Q: What does HSE06 hybrid DFT give for the indium gold antimonide InAu2Sb in P4/mmm (uniaxial strain ∥ [100]: +1%)?
A: The calculated energy gap is 0.00 eV.

Task: estimate the GGA-PBEsol result for the Nb-V-Rh compound NbV3Rh12 in Im-3m (in the V3SbRh12 lattice).
Answer: calculated energy gap 0.00 eV

Task: estimate the HSE06 hybrid DFT result for 4H-Ag in P63/mmc.
Answer: calculated energy gap 0.00 eV
When Ag (Fm-3m) is measured, the band gap is 0 eV (a metal, no gap).

Task: estimate the DD-r²SCANH result for the potassium silver bromide K2Ag3Br5 in C2/m.
Answer: calculated energy gap 4.22 eV

Q: What does HSEsol give for W2NbS3Se3 in P3m1?
A: The calculated energy gap is 0.00 eV.

Task: estimate the GGA-PBEsol result for the Mg-Sn compound Mg4Sn3 in Immm (shear strain of +5.4% between the [100] and [010] directions).
Answer: calculated energy gap 0.00 eV

Q: What does DD-RSH-CAM give for SiH3Cl in Cmc21?
A: The calculated energy gap is 9.36 eV.

Task: estimate the GGA-PBEsol result for the Co-Ni-Au-Sn compound CoNi3Au2Sn8 in Pm (in the CoPd3Au2Sn8 lattice).
Answer: calculated energy gap 0.00 eV